According to PBEsol on HSE06 geometries, F on C's site next to Ti on Si's site in 4H-SiC [P63mc] (4H polytype, charge 0, spin 1/2, on the hexagonal site of Si and the quasi-cubic site of C, about Cs symmetry, nucleus: Si with 4 C at 1.87 to 1.90 Å, 3.25 Å from the atom with the most spin, mean of 2 alike) (remark: the isotropic part lacks core polarization) has an isotropic ²⁹Si hyperfine coupling a of -9.65 MHz and an axial ²⁹Si hyperfine coupling b (A∥ = a + 2b) of -0.49 MHz.